Simulation summary

GaTi2Sn8TaO16 [C222] | r2SCAN+U | ρ 5.89 g/cm3
RuVO2F6 [P1] | HSE | calculated band gap Eg 2.4 eV
Tl2HgCdInTa3O14 (100) surface [C2/m] | r2SCAN+rVV10 (remark: about 0.5 eV more on a face of like energy; the crystal distorts in a learned potential) | EA (semi-local DFT) 6.54 eV | ionization potential (semilocal DFT) 7.48 eV
V5As2Se2 [C2/m] | r²SCAN | ρ 6.25 g/cm3 | energy relative to competing phases 116 meV per atom | cohesive energy 4.48 eV/atom | DOS at the Fermi level 0.51 per eV per atom
LiAgHgGeSe4 [I-4] | r2SCAN+rVV10 | ρ 5.82 g/cm3 | energy relative to competing phases 12 meV per atom | cohesive energy 3.03 eV/atom
CaSnF6 [R-3] | r²SCAN | electron effective mass for density of states calculations 0.77 m₀ | density of states effective mass of holes mdh 43.06 m₀ | minimum energy separation to the next conduction band for states near the CBM 4.21 eV | electron effective mass in the lightest direction 0.77 m₀ | electron effective mass in the heaviest direction 0.80 m₀ | energy of the lowest opposite-spin conduction state above the conduction band minimum 0.00 eV
InGaSe2 [P63mc] | r2SCAN+rVV10 | modulus of rigidity 17 GPa | elastic modulus 43 GPa
Cr4O5F2 [P1] | r2SCAN+U+rVV10 | cell volume per atom 10 Å³/atom